Simulation summary

[HSE06 on r2SCAN geometries] InGaZnO4 (amorphous, quench rate = 270 K/ps), O atom (bonded to 1 In, 2 Ga and 1 Zn at 1.91 to 2.34 Å), no defects, quench #4 (remark: such values missed their lab check; a learned potential made the glass): ¹⁷O QCC (C_Q) = 2.46 MHz
[r2SCAN+rVV10] tBuOH adsorbed on bare Co(0001), non-dissociative adsorption, θ = 1.19 nm⁻² (remark: this method missed its lab check): ΔE_ads (negative means binding) = -0.87 eV
[DD-PBE0] N on O's site in amorphous In-Ga-Zn oxide (In:Ga:Zn = 1:3:2), mean over sites (remark: a learned potential made the glass; not checked against measurements, and a related check on crystals missed; a single hole may be bound too weakly): correlation energy U including structural relaxation = 0.10 eV
[DD-RSH-CAM] zinc selenide (ZnSe), P_Zn: nearest-neighbour distance d_NN of P (neighbour: Se), charge 0 = 2.38 angstrom, phosphorus displacement from the lattice site in the 0 charge state = 0.84 angstrom, nearest-neighbour distance d_NN of P (neighbour: Zn), charge -1 = 2.41 angstrom, phosphorus displacement from the lattice site in the -1 charge state = 0.89 angstrom, nearest-neighbour distance d_NN of P (neighbour: Zn), charge -2 = 2.37 angstrom, phosphorus displacement from the lattice site in the -2 charge state = 1.50 angstrom
[ωB97X-D3(BJ)] an intermediate of the gas-phase ligand exchange MoOCl3 + AlH(CH3)2 → MoH(O)Cl2 + Al(CH3)2Cl, doublet, with both the old and the new bonds: Al–Cl distance (bond formed in the reaction) = 2.27 angstrom, MBO of the Al–Cl bond that forms in the reaction = 0.61
[DFT (r2SCAN)] tetragonal titanium nitride (Ti2N) (space group P4_2/mnm, tetragonal), interstitial silver diffusion: Ag magnetic moment in the lowest-energy configuration = 0.0 Bohr magnetons, ground-state relaxation volume = 15.5 Å^3, closest Ag-Ti contact in the lowest-energy structure = 2.36 angstrom, closest Ag-N contact in the lowest-energy structure = 2.65 angstrom
[rev-vdW-DF2] dissociation of adsorbed CHCHC(CC)CHCHCC into adsorbed CCHC(CC)CHCHCC and H on Ru(0001) (remark: not checked against measurements): surface reaction energy ΔE, each adsorbate in its own cell = -0.31 eV
[transition-state theory on ωB97M-V//r2SCAN+rVV10] amorphous Si3N4 with 4.3 NH2 and 4.3 NH per nm², tricarbonyl(trimethylenemethane)ruthenium adsorbed on a full inhibitor layer of hexafluoroacetylacetone (enol) (bound by Hhfac + NH2* → C5HO2F6* + NH3; 1.7 per nm²), less one molecule per cell,, 1.16 nm² cell, gas at 10 Pa (remark: not checked against measurements; one patch of a glass that a learned potential made; the slab has a lower form; with estimated vibrations): base-10 logarithm of the equilibrium fractional coverage of the intact adsorbate at 250 °C, without reactions = -6.5
[DFT (r2SCAN)] sapphire (Al2O3), C_i, in the q = +2 charge state (remark: metastable, as the same atoms form a lower defect): net Bader charge of one oxygen atom located 2.8 Å from the centre of the defect = -1.67 e, Al Bader charge (mean of 2 atoms, 2.9 Å from defect centre) = 2.51 e, net Bader charge of one oxygen atom located 2.9 Å from the centre of the defect = -1.67 e, net Bader charge of one oxygen atom located 3.0 Å from the centre of the defect = -1.67 e, net Bader charge of one oxygen atom located 3.5 Å from the centre of the defect = -1.67 e, net Bader charge of one oxygen atom located 3.8 Å from the centre of the defect = -1.68 e
[ωB97M-V//ωB97X-D3(BJ)] gaseous RuI4, name: ruthenium tetraiodide: cation relaxation energy (E_relaxed − E_neutral geometry) = 0.03 eV
[HISS] N on O's site in amorphous In-Ga oxide (In:Ga = 3:1), at an O site originally bonded to Ga at 1.84 Å, Ga at 1.88 Å, In at 2.18 Å, Fermi level at the conduction band minimum, against ½N2 and ½O2 (remark: a learned potential made the glass; not checked against measurements, and a related check on crystals missed; a single hole may be bound too weakly; one site in one model): E_f (q = 0) = 4.83 eV
[binary-encounter-Bethe (BEB) theory on Hartree-Fock orbitals with an ωB97M-V threshold] gaseous GeHMe3, name: trimethylgermane (remark: not checked against measurements): total EI cross section (12 eV) = 0.479 Å², total EI cross section (15 eV) = 1.67 Å², total EI cross section (20 eV) = 4.82 Å², total EI cross section (30 eV) = 9.13 Å², total EI cross section (50 eV) = 12.4 Å², total EI cross section (70 eV) = 12.9 Å²